DFT results

- V3MgCu4KO13 in P21/m, monoclinic: r2SCAN+U magnetization M 0.0 Bohr magnetons per atom
- GaSiP in R3m: r2SCAN magnetization M 0.0 Bohr magnetons per atom
- Cs2S2 in Immm, orthorhombic: r2SCAN magnetization M 0.0 Bohr magnetons per atom
- Ca2FePtO6 in P21/c: r2SCAN+U magnetization M 0.0 Bohr magnetons per atom
- WTlSbO6 in Ima2, orthorhombic: r2SCAN magnetization M 0.0 Bohr magnetons per atom
- W3Nb in Fm-3m, cubic: r2SCAN+rVV10 magnetization M 0.0 Bohr magnetons per atom
- AuIn3O6 in P-1: r2SCAN+rVV10 magnetization M 0.0 Bohr magnetons per atom
- CrTiO4H in Pmc21, orthorhombic: r2SCAN+U magnetization M 0.0 Bohr magnetons per atom
- Hf5ZrN6 in C2/m: r2SCAN magnetization M 0.0 Bohr magnetons per atom
- SiTe in P-3m1, trigonal: r2SCAN+rVV10 magnetization M 0.0 Bohr magnetons per atom
- MgAg2GeSe4 in I-4, tetragonal: r2SCAN magnetization M 0.0 Bohr magnetons per atom
- ZnCu2GeTe2S2 in C2, monoclinic: HSE06 magnetization M 0.0 Bohr magnetons per atom
- NbTiO4 in Cmmm, orthorhombic: r2SCAN magnetization M 0.1 Bohr magnetons per atom
- Ba3P4 in Fdd2, orthorhombic: r2SCAN magnetization M 0.0 Bohr magnetons per atom
- OsTaSb in F-43m, cubic: r2SCAN magnetization M 0.0 Bohr magnetons per atom
- Cd2TeSe in R3m: HSE06+D3 magnetization M 0.0 Bohr magnetons per atom